DFT results

Q: What does HLE17 give for CdCa2I2Br4 (space group #12)?
A: The electron band mass is 0.62 m0.

Q: What does PBEsol give for MgZn5S4Se2 (space group P3m1)?
A: The electron band mass is 0.16 m0.

Q: What does TPSS give for aluminum niobate (space group #30) (remark: doubtful)?
A: The electron band mass is 3.13 m0.

Q: What does PBEsol give for GaCa2AgSe4 (space group #121)?
A: The electron band mass is 0.20 m0.

Task: estimate the SCAN+rVV10 result for GaInCs2Se4 (space group #5).
Answer: electron band mass 0.29 m0

Task: estimate the HSE06 result for Cs2CoS2F (space group P-3m1).
Answer: electron band mass 0.84 m0

Task: estimate the PBEsol result for LuTaO4 (space group I41/a) (remark: doubtful: two programs disagree under PBEsol).
Answer: electron band mass 1.95 m0

Q: What does r²SCAN give for IrPTe (space group #198)?
A: The electron band mass is 0.67 m0.